Task: estimate the DFT-r2SCAN result for single Ru atom adsorbed on the bcc Mo(100) surface in each periodic cell (159 Å² surface cell) (remark: not checked against measurements; the bare face reconstructs in this cell).
Answer: share of surface-reflected electrons that conserve k∥ 0.64 and fraction of electrons reflected into a different band 0.43

Task: estimate the r²SCAN+rVV10//rev-vdW-DF2 result for the reaction Ti(CH3CH(CH3)O)3N* + H* → Ti(CH3CH(CH3)O)2N* + CH3CH(CH3)OH* on N/Ti-terminated TiN(100) (remark: the same calculation in rev-vdW-DF2 missed its lab check; the saddle is only one stage's, and another may be higher; DFT didn't follow the whole path).
Answer: activation energy E<sub>a</sub> (reference: reactants adsorbed separately) 1.52 eV

Q: What does HSE06 on r²SCAN geometries give for an O atom (bonded to 3 Ga; 2.65 Å from the defect) at interstitial H (charge -1; as a hydroxyl; nearest metals Ga at 2.5 Å, Ga at 2.5 Å, Ga at 2.8 Å, Ga at 3.0 Å and Ga at 3.0 Å) in amorphous Ga<sub>2</sub>O<sub>3</sub> (a-Ga<sub>2</sub>O<sub>3</sub>) (remark: such values missed their lab check; a learned potential made the glass; metals trap two of the electrons, and in HSE06 such forms are almost never as stable as charge +1; includes a lasting rearrangement of the glass)?
A: The C_Q(¹⁷O) is 4.75 MHz.

Task: estimate the TASK on r²SCAN geometries result for bulk InAs (F-43m) in which 1.56% of the indium sites are occupied by beryllium (impurity density 2.8×10²⁰ cm⁻³) (periodic array of neutral dopants, at the undoped r2SCAN+rVV10 lattice, no spin-orbit coupling) (remark: not checked against measurements).
Answer: Fermi level position below the valence band maximum 0.116 eV and depth of E<sub>F</sub> below the CB edge 0.786 eV